Crystal & Case & Method & Remark & Result \\
\hline
a-In–Ga–Zn–O with cation ratio In:Ga:Zn = 2:1:1 & interstitial H (charge 0; as H on metal; nearest metals In at 1.9 Å, Ga at 2.5 Å, In at 3.0 Å, Zn at 3.2 Å and In at 3.3 Å) & DFT (r2SCAN) & not checked against measurements; a learned potential made the glass; the structure isn't a minimum in HSE06; this form is never the stable one in HSE06 & standard deviation σ of the entire In, Ga and H hyperfine pattern in ESR 59.6 mT; standard deviation of the complete electron paramagnetic resonance line shape from hyperfine coupling to all indium, gallium and hydrogen nuclei but the single largest contributor 15.8 mT; normalized participation ratio of the spin density (~170-atom cell) 0.057 \\
a-In–Ga–Zn–O with cation ratio In:Ga:Zn = 2:1:2 & interstitial H (charge 0; as H on metal; nearest metals Zn at 1.7 Å, Zn at 2.8 Å, Ga at 2.9 Å, In at 3.2 Å and In at 3.3 Å) & DFT (r2SCAN) & not checked against measurements; a learned potential made the glass; the structure isn't a minimum in HSE06; this form is never the stable one in HSE06 & standard deviation σ of the entire In, Ga and H hyperfine pattern in ESR 18.3 mT; standard deviation of the complete electron paramagnetic resonance line shape from hyperfine coupling to all indium, gallium and hydrogen nuclei but the single largest contributor 5.0 mT; normalized participation ratio of the spin density (~160-atom cell) 0.034 \\
amorphous InGaZnO4 of low density (4.75 g/cm³) & O vacancy (charge +1; the missing O was bonded to 1 In, 1 Ga and 1 Zn; nearest metals In at 1.7 Å, Zn at 1.9 Å, Ga at 2.7 Å, Zn at 2.9 Å and Zn at 3.6 Å) & DFT (r2SCAN) & not checked against measurements; a learned potential made the glass; this form is never the stable one in HSE06 & standard deviation σ of the entire In, Ga and H hyperfine pattern in ESR 218.4 mT; standard deviation of the complete electron paramagnetic resonance line shape from hyperfine coupling to all indium, gallium and hydrogen nuclei but the single largest contributor 19.0 mT; normalized participation ratio of the spin density (~170-atom cell) 0.048 \\
amorphous In-Ga-Zn oxide (In:Ga:Zn = 1:1:2) & O vacancy (charge +1; the missing O was bonded to 1 In, 1 Ga and 2 Zn; nearest metals In at 1.8 Å, Zn at 2.4 Å, Zn at 2.4 Å, Ga at 2.7 Å and Zn at 3.4 Å) & HSE06 on r²SCAN geometries & not checked against measurements; a learned potential made the glass; this form is never the stable one in HSE06 & standard deviation σ of the entire In, Ga and H hyperfine pattern in ESR 494.4 mT; standard deviation of the complete electron paramagnetic resonance line shape from hyperfine coupling to all indium, gallium and hydrogen nuclei but the single largest contributor 2.7 mT; normalized participation ratio of the spin density (~160-atom cell) 0.028 \\
amorphous In-Zn mixed oxide with a molar In-to-Zn ratio of 1:2 & O vacancy (charge +1; the missing O was bonded to 4 In; nearest metals In at 1.9 Å, In at 2.0 Å, In at 2.5 Å, Zn at 2.9 Å and In at 3.0 Å) & HSE06 on r²SCAN geometries & not checked against measurements; a learned potential made the glass; it may ionize in a larger cell; this form is never the stable one in HSE06 & standard deviation σ of the entire In, Ga and H hyperfine pattern in ESR 300.2 mT; standard deviation of the complete electron paramagnetic resonance line shape from hyperfine coupling to all indium, gallium and hydrogen nuclei but the single largest contributor 79.1 mT; normalized participation ratio of the spin density (~160-atom cell) 0.054 \\
amorphous In-Ga-Zn oxide (In:Ga:Zn = 1:2:1) & O vacancy (charge +1; the missing O was bonded to 3 Ga; nearest metals Ga at 1.7 Å, Ga at 1.9 Å, Ga at 2.6 Å, Ga at 3.4 Å and Zn at 3.4 Å) & DFT (r2SCAN) & not checked against measurements; a learned potential made the glass; this form is never the stable one in HSE06 & standard deviation σ of the entire In, Ga and H hyperfine pattern in ESR 61.1 mT; standard deviation of the complete electron paramagnetic resonance line shape from hyperfine coupling to all indium, gallium and hydrogen nuclei but the single largest contributor 39.5 mT; normalized participation ratio of the spin density (~170-atom cell) 0.048 \\
a-In–Ga–Zn–O with cation ratio In:Ga:Zn = 5:1:6 & interstitial H (charge 0; as H on metal; nearest metals Zn at 1.8 Å, Zn at 1.8 Å, In at 2.1 Å, Zn at 2.9 Å and In at 3.5 Å) & DFT (r2SCAN) & not checked against measurements; a learned potential made the glass; the structure isn't a minimum in HSE06; this form is never the stable one in HSE06 & standard deviation σ of the entire In, Ga and H hyperfine pattern in ESR 16.8 mT; standard deviation of the complete electron paramagnetic resonance line shape from hyperfine coupling to all indium, gallium and hydrogen nuclei but the single largest contributor 12.4 mT; normalized participation ratio of the spin density (~160-atom cell) 0.065 \\
amorphous In-Ga-Zn oxide (In:Ga:Zn = 1:3:6) & O vacancy holding one H (charge 0; as H on metal; the missing O was bonded to 2 Ga and 1 Zn; nearest metals Ga at 1.8 Å, Zn at 2.0 Å, Ga at 2.4 Å, Zn at 2.5 Å and Zn at 3.1 Å) & LAK on r²SCAN geometries & not checked against measurements; a learned potential made the glass; it may ionize in a larger cell; this form is never the stable one in HSE06 & standard deviation σ of the entire In, Ga and H hyperfine pattern in ESR 43.1 mT; standard deviation of the complete electron paramagnetic resonance line shape from hyperfine coupling to all indium, gallium and hydrogen nuclei but the single largest contributor 3.0 mT; normalized participation ratio of the spin density (~150-atom cell) 0.053 \\
amorphous In-Zn mixed oxide with a molar In-to-Zn ratio of 2:1 & O vacancy (charge +1; the missing O was bonded to 3 In; nearest metals In at 1.5 Å, In at 1.9 Å, In at 3.4 Å, Zn at 3.5 Å and In at 3.5 Å) & DFT (r2SCAN) & not checked against measurements; a learned potential made the glass; it may ionize in a larger cell; this form is never the stable one in HSE06 & standard deviation σ of the entire In, Ga and H hyperfine pattern in ESR 239.1 mT; standard deviation of the complete electron paramagnetic resonance line shape from hyperfine coupling to all indium, gallium and hydrogen nuclei but the single largest contributor 87.7 mT; normalized participation ratio of the spin density (~170-atom cell) 0.070 \\
amorphous Ga-Zn mixed oxide with a molar Ga-to-Zn ratio of 1:2 & O vacancy holding one H (charge 0; as H on metal; the missing O was bonded to 1 Ga and 2 Zn; nearest metals Zn at 1.4 Å, Zn at 2.0 Å, Ga at 2.6 Å, Ga at 3.2 Å and Zn at 3.5 Å) & HSE06 on r²SCAN geometries & not checked against measurements; a learned potential made the glass; this form is never the stable one in HSE06 & standard deviation σ of the entire In, Ga and H hyperfine pattern in ESR 58.7 mT; standard deviation of the complete electron paramagnetic resonance line shape from hyperfine coupling to all indium, gallium and hydrogen nuclei but the single largest contributor 0.6 mT; normalized participation ratio of the spin density (~160-atom cell) 0.043 \\
amorphous Ga-Zn mixed oxide with a molar Ga-to-Zn ratio of 1:5 & O vacancy (charge +1; the missing O was bonded to 1 Ga and 2 Zn; nearest metals Zn at 1.5 Å, Zn at 1.8 Å, Ga at 2.9 Å, Zn at 3.0 Å and Zn at 3.5 Å) & DFT (r2SCAN) & not checked against measurements; a learned potential made the glass; it may ionize in a larger cell; this form is never the stable one in HSE06 & standard deviation σ of the entire In, Ga and H hyperfine pattern in ESR 7.9 mT; standard deviation of the complete electron paramagnetic resonance line shape from hyperfine coupling to all indium, gallium and hydrogen nuclei but the single largest contributor 3.2 mT; normalized participation ratio of the spin density (~150-atom cell) 0.056 \\
a-In–Ga–Zn–O with cation ratio In:Ga:Zn = 2:3:1 & O vacancy (charge +1; the missing O was bonded to 3 In; nearest metals In at 1.7 Å, In at 2.2 Å, In at 2.3 Å, Ga at 3.1 Å and Zn at 3.4 Å) & LAK on r²SCAN geometries & not checked against measurements; a learned potential made the glass; this form is never the stable one in HSE06 & standard deviation σ of the entire In, Ga and H hyperfine pattern in ESR 298.9 mT; standard deviation of the complete electron paramagnetic resonance line shape from hyperfine coupling to all indium, gallium and hydrogen nuclei but the single largest contributor 42.4 mT; normalized participation ratio of the spin density (~170-atom cell) 0.045 \\
a-In–Ga–Zn–O with cation ratio In:Ga:Zn = 3:1:2 & O vacancy (charge +1; the missing O was bonded to 1 In, 2 Ga and 1 Zn; nearest metals In at 1.8 Å, Ga at 2.1 Å, Zn at 2.1 Å, Ga at 2.2 Å and In at 3.8 Å) & HSE06 on r²SCAN geometries & not checked against measurements; a learned potential made the glass; it may ionize in a larger cell; this form is never the stable one in HSE06 & standard deviation σ of the entire In, Ga and H hyperfine pattern in ESR 607.3 mT; standard deviation of the complete electron paramagnetic resonance line shape from hyperfine coupling to all indium, gallium and hydrogen nuclei but the single largest contributor 24.2 mT; normalized participation ratio of the spin density (~170-atom cell) 0.029 \\
a-In–Ga–Zn–O with cation ratio In:Ga:Zn = 1:3:2 & O vacancy (charge +1; the missing O was bonded to 2 Ga and 1 Zn; nearest metals Ga at 1.7 Å, Ga at 1.7 Å, Zn at 2.6 Å, Ga at 3.3 Å and Zn at 3.5 Å) & HSE06 on r²SCAN geometries & not checked against measurements; a learned potential made the glass; this form is never the stable one in HSE06 & standard deviation σ of the entire In, Ga and H hyperfine pattern in ESR 84.0 mT; standard deviation of the complete electron paramagnetic resonance line shape from hyperfine coupling to all indium, gallium and hydrogen nuclei but the single largest contributor 17.0 mT; normalized participation ratio of the spin density (~170-atom cell) 0.032 \\
amorphous In-Ga mixed oxide with a molar In-to-Ga ratio of 2:1 & O vacancy (charge +1; the missing O was bonded to 2 In and 2 Ga; nearest metals Ga at 1.8 Å, Ga at 1.9 Å, In at 2.6 Å, In at 2.9 Å and Ga at 3.4 Å) & HSE06 on r²SCAN geometries & not checked against measurements; a learned potential made the glass; this form is never the stable one in HSE06 & standard deviation σ of the entire In, Ga and H hyperfine pattern in ESR 65.9 mT; standard deviation of the complete electron paramagnetic resonance line shape from hyperfine coupling to all indium, gallium and hydrogen nuclei but the single largest contributor 15.8 mT; normalized participation ratio of the spin density (~180-atom cell) 0.038 \\
amorphous In-Ga mixed oxide with a molar In-to-Ga ratio of 1:1 & interstitial H (charge 0; as a hydroxyl; nearest metals Ga at 2.4 Å, Ga at 2.6 Å, In at 2.7 Å, In at 2.8 Å and Ga at 2.8 Å) & DFT (r2SCAN) & not checked against measurements; a learned potential made the glass; this form is never the stable one in HSE06 & standard deviation σ of the entire In, Ga and H hyperfine pattern in ESR 481.3 mT; standard deviation of the complete electron paramagnetic resonance line shape from hyperfine coupling to all indium, gallium and hydrogen nuclei but the single largest contributor 40.7 mT; normalized participation ratio of the spin density (~180-atom cell) 0.030 \\
a-In–Ga–Zn–O with cation ratio In:Ga:Zn = 10:1:1 & O vacancy (charge +1; the missing O was bonded to 4 In; nearest metals In at 2.2 Å, In at 2.2 Å, In at 2.3 Å, In at 2.3 Å and In at 3.4 Å) & LAK on r²SCAN geometries & not checked against measurements; a learned potential made the glass; it may ionize in a larger cell; this form is never the stable one in HSE06 & standard deviation σ of the entire In, Ga and H hyperfine pattern in ESR 159.2 mT; standard deviation of the complete electron paramagnetic resonance line shape from hyperfine coupling to all indium, gallium and hydrogen nuclei but the single largest contributor 48.6 mT; normalized participation ratio of the spin density (~180-atom cell) 0.095 \\
amorphous In-Ga mixed oxide with a molar In-to-Ga ratio of 1:2 & O vacancy (charge +1; the missing O was bonded to 1 In and 3 Ga; nearest metals In at 2.0 Å, Ga at 2.1 Å, Ga at 2.2 Å, Ga at 2.4 Å and Ga at 3.1 Å) & LAK on r²SCAN geometries & not checked against measurements; a learned potential made the glass; this form is never the stable one in HSE06 & standard deviation σ of the entire In, Ga and H hyperfine pattern in ESR 508.6 mT; standard deviation of the complete electron paramagnetic resonance line shape from hyperfine coupling to all indium, gallium and hydrogen nuclei but the single largest contributor 15.3 mT; normalized participation ratio of the spin density (~180-atom cell) 0.034 \\
am-Ga$_{2}$O$_{3}$ & O vacancy (charge +1; the missing O was bonded to 3 Ga; nearest metals Ga at 1.9 Å, Ga at 2.3 Å, Ga at 2.9 Å, Ga at 3.2 Å and Ga at 3.5 Å) & DFT (r2SCAN) & not checked against measurements; a learned potential made the glass; this form is never the stable one in HSE06 & standard deviation σ of the entire In, Ga and H hyperfine pattern in ESR 161.6 mT; standard deviation of the complete electron paramagnetic resonance line shape from hyperfine coupling to all indium, gallium and hydrogen nuclei but the single largest contributor 2.5 mT; normalized participation ratio of the spin density (~180-atom cell) 0.017 \\
a-In–Ga–Zn–O with cation ratio In:Ga:Zn = 1:4:1 & O vacancy (charge +1; the missing O was bonded to 1 In, 1 Ga and 1 Zn; nearest metals In at 2.0 Å, Ga at 2.1 Å, Zn at 2.2 Å, Ga at 3.3 Å and Ga at 3.7 Å) & DFT (r2SCAN) & not checked against measurements; a learned potential made the glass; this form is never the stable one in HSE06 & standard deviation σ of the entire In, Ga and H hyperfine pattern in ESR 437.5 mT; standard deviation of the complete electron paramagnetic resonance line shape from hyperfine coupling to all indium, gallium and hydrogen nuclei but the single largest contributor 8.9 mT; normalized participation ratio of the spin density (~170-atom cell) 0.035 \\
amorphous Ga-Zn mixed oxide with a molar Ga-to-Zn ratio of 5:1 & interstitial H (charge 0; as H on metal; nearest metals Ga at 2.0 Å, Ga at 2.1 Å, Ga at 2.3 Å, Ga at 2.5 Å and Ga at 3.0 Å) & DFT (r2SCAN) & not checked against measurements; a learned potential made the glass; this form is never the stable one in HSE06 & standard deviation σ of the entire In, Ga and H hyperfine pattern in ESR 21.2 mT; standard deviation of the complete electron paramagnetic resonance line shape from hyperfine coupling to all indium, gallium and hydrogen nuclei but the single largest contributor 7.1 mT; normalized participation ratio of the spin density (~170-atom cell) 0.024 \\
amorphous Ga-Zn mixed oxide with a molar Ga-to-Zn ratio of 1:1 & O vacancy (charge +1; the missing O was bonded to 1 Ga and 3 Zn; nearest metals Zn at 1.9 Å, Zn at 1.9 Å, Ga at 2.0 Å, Zn at 2.1 Å and Zn at 3.7 Å) & DFT (r2SCAN) & not checked against measurements; a learned potential made the glass; this form is never the stable one in HSE06 & standard deviation σ of the entire In, Ga and H hyperfine pattern in ESR 7.5 mT; standard deviation of the complete electron paramagnetic resonance line shape from hyperfine coupling to all indium, gallium and hydrogen nuclei but the single largest contributor 4.7 mT; normalized participation ratio of the spin density (~160-atom cell) 0.087 \\